DFT results

Within HSE12, Ba2SnO4 (Pbam) (on the lattice of Ba2PtO4) is found to have a theoretical band gap E_g of 4.31 eV.
VHfNbC3 (P-3m1) was studied in DFT (LDA) (remark: doubtful: it includes the strain energy of another functional's geometry), where its E_form equals -0.67 eV atom⁻¹.
Within DFT (r2SCAN), tetragonal NiFe₃Mn₄ (P4/mmm) is found to have an E_form of 0.08 eV atom⁻¹.
BaAuAl2Ge (I4mm) was studied in SevenNet-0 (machine-learned potential), where its lowest Γ-point phonon frequency excluding acoustic modes (imaginary reported as negative) equals 59.72 1/cm.
Within PET-OMat-S (machine-learned potential), cubic PtMoNb₆ (Pm3̄) (remark: without LO-TO splitting) is found to have a highest-frequency Γ mode without LO–TO splitting of 281 1/cm.
Within DFT (PBEsol), hexagonal tungsten (W) (P6/mmm) (remark: without LO-TO splitting) is found to have a highest-frequency Γ mode without LO–TO splitting of 178 1/cm.
Within MACE-MPA-0 (machine-learned potential), TiNb4 (R-3m) is found to have a Voigt–Reuss–Hill shear modulus of 11.63 GPa, a modulus of elasticity (Hill average) of 33.96 GPa, a C11 of 158.8 GPa, a C12 of 129.9 GPa, a C13 of 135.0 GPa and a C33 of 163.7 GPa.
tetragonal PtTiO₄ (I4₁md) was studied in hybrid DFT (HSE06) (remark: doubtful: it includes the strain energy of another functional's geometry), where its E_form equals -1.87 eV atom⁻¹.
Within hybrid DFT (HSE06), rhombohedral AlInSc₂N₄ (R3m) is found to have a theoretical minimum vertical band gap of 2.786 eV.
orthorhombic AlInGaZr (Pmmm) was studied in DFT (r2SCAN), where its total EPC strength λ equals 0.634 and its electronic mean free path at T = 300 K equals 6.437 nm.
monoclinic GaAl₂Zn₆V₃ (C2/m) (at 8 GPa) was studied in hybrid DFT (HSE06), where its theoretical band gap E_g equals 0.00 eV.
Within rVV10, orthorhombic GaAlO₃ (Cmc2₁) is found to have a highest phonon frequency at q = 0 for the cell used in the calculation of 753.5 1/cm.
Within optB88-vdW, cubic RhAgCaH₆ (F4̄3m) is found to have a theoretical minimum vertical band gap of 3.090 eV.
Within PET-OMat-S (machine-learned potential), 3R-silver indium oxide (-2.4% uniaxial strain along [1-100]) is found to have a lowest Γ-point phonon frequency excluding acoustic modes (imaginary reported as negative) of 77.51 1/cm.
rhombohedral In₃Ga₂AsBi₄ (R3m) was studied in DFT (PBEsol), where its Voigt–Reuss–Hill shear modulus equals 16.01 GPa, its modulus of elasticity (Hill average) equals 42.46 GPa, its C11 equals 63.60 GPa, its C12 equals 31.97 GPa, its C13 equals 25.93 GPa and its C33 equals 70.82 GPa.
tetragonal Li₂NaSeCl (I4mm) was studied in hybrid DFT (HSE06), where its mean atomic volume equals 23.3 Å³/atom.